{"formula": "ordered Mg0.25Zn0.75Se", "sg": "P-43m, no. 215", "case": "W replacing Zn, chemically ordered alloy", "xc": "r2SCAN", "remark": "this charge state isn't settled", "d_min(W–Se), q = +2 [angstrom]": 2.44, "displacement of W from the lattice site in charge state +2 [angstrom]": 0.02, "d_min(W–Se), q = +1 [angstrom]": 2.51, "displacement of W from the lattice site in charge state +1 [angstrom]": 0.02, "d_min(W–Se), q = 0 [angstrom]": 2.49, "displacement of W from the lattice site in charge state 0 [angstrom]": 0.01}